First-principles data

HSE06 predicts that NaBaSb in P63/mmc has a calculated band gap of 0.77 eV.